Calculated properties

Within DFT-HSE06, In₂Ga₃As₃Sb₂ (R3m) is found to have a calculated E_g of 0.0 eV. Within DFT-PBEsol, Pd₆In (R3̄) (in the unit cell of Au₆In) is found to have a calculated E_g of 0.0 eV. Cu2NiSn (P4/nmm) (on the lattice of Ag2NiSn) was studied in DFT (LDA), where its calculated E_g equals 0.0 eV. Within DFT-PBEsol, BaLaFeSnO₆ (Pc) (antiferromagnetic order between adjacent (001) planes) is found to have a calculated E_g of 0.5 eV. Within r2SCAN+rVV10+SOC, Ag₈Ge (I4/mmm) is found to have a calculated E_g of 0.0 eV. LiBGeO₄ (I4̄) was studied in GW (G0W0 from PBE), where its calculated E_g equals 7.5 eV. Within vdW-DF-C09, β-aluminium titanate is found to have a calculated E_g of 3.0 eV. Within DFT-HSE06, Ni5GaSe2 (I4/mmm) (-1% biaxial strain in the (001) plane) is found to have a calculated E_g of 0.0 eV. Within PBEsol+DMFT, CaRhCoP₂ (I4̄m2) (-0.75% (100) biaxial strain) is found to have a calculated E_g of 0.0 eV. Ga₂B₅N₆P (R3m) was studied in DFT-r2SCAN, where its calculated E_g equals 0.0 eV. Within MGGAC, KLi₂LaI₆ (R3) is found to have a calculated E_g of 3.8 eV. Within HISS, La₂Au₆Zn (P3̄m1) is found to have a calculated E_g of 0.0 eV. Within DFT-PBEsol, Na₄In₄Po₃Te (Cm) is found to have a calculated E_g of 0.0 eV. C16H10HgN4S4 (C2) (-1.6% biaxial strain in the (001) plane) was studied in HSE06+D3, where its calculated E_g equals 3.5 eV. Within DFT-HSE06, CoGaB₂O₆ (R3̄) (spin-unpolarized) is found to have a calculated E_g of 4.3 eV. Within HSE06+D3, C₅H₁₃Cl₃N₂Zn (P2₁) (P = 6 GPa) is found to have a calculated E_g of 7.0 eV. Within HSEsol, NiCu (Pm3̄m) is found to have a calculated E_g of 0.0 eV. In3Al3P2As4 (P3m1) (+1.5% biaxial strain in the (0001) plane, other dimensions held) was studied in DFT-HSE06, where its calculated E_g equals 1.3 eV. Ba₄TiRuO₈ (Cmmm) (-1.5% uniaxial strain parallel to [010]) was studied in DFT-HSE06, where its calculated E_g equals 1.8 eV. Ag₂ZnBr₄ (Aem2) (in the unit cell of Ag₂ZnCl₄) was studied in DFT-HSE06, where its calculated E_g equals 2.5 eV. Ga₃Al₅P₇As (R3m) (+0.75% (0001) biaxial strain) was studied in DFT-r2SCAN, where its calculated E_g equals 1.8 eV. Within DFT-HSE06, InGaAl₈As₄P₆ (Pm) (-0.75% (001) biaxial strain) is found to have a calculated E_g of 2.0 eV. full-Heusler VFe₂Al (-1% (001) biaxial strain) was studied in DFT (LDA), where its calculated E_g equals 0.0 eV. Ge3S4Te2 (P3m1) (+0.5% biaxial strain in the (0001) plane) was studied in r2SCAN-L, where its calculated E_g equals 0.0 eV.